| Formula | Space group | Case | Method | Lowest ω_opt(Γ) (< 0 if imaginary) [cm⁻¹] |
|---|---|---|---|---|
| rhombohedral Bi₂S₃ | R3̄m | +1.5% biaxial strain in the (0001) plane | r2SCAN+D3(BJ) | 40.24 |
| tetragonal YSc₄N₅ | I4/m | - | r2SCAN meta-GGA | 194.5 |